| Crystal | Space group | Functional | Result |
|---|---|---|---|
| GeLuPt | Pnma | r²SCAN | ε″ (interband, 3 eV) 11; ε″ (interband, 5 eV) 9.2 |
| CrV₂W | Fm3̄m | r²SCAN | ε″ (interband, 0.5 eV) 65; ε″ (interband, 0.75 eV) 52; ε″ (interband, 1 eV) 57; ε″ (interband, 1.25 eV) 42; ε″ (interband, 1.5 eV) 28; ε″ (interband, 2 eV) 29 |
| Au₂Co₃Ta₂ | R3̄m | r²SCAN | ε″ (interband, 0.5 eV) 60; ε″ (interband, 0.75 eV) 53; ε″ (interband, 1 eV) 35; ε″ (interband, 1.25 eV) 29; ε″ (interband, 1.5 eV) 30; ε″ (interband, 2 eV) 22 |
| Al₄Fe₅ | I4/mmm | r²SCAN | ε″ (interband, 3 eV) 16; ε″ (interband, 5 eV) 8.4 |